Crystal, Space group, System, Method, Wavenumber of the lowest-lying optical phonon at the Brillouin zone centre (negative if imaginary) [cm^-1]
tetragonal C4 Ge1 Si3 Ta2, "I-4m2, No. 119", "(110) biaxial strain, ε = -1.5%", r2SCAN, 56.91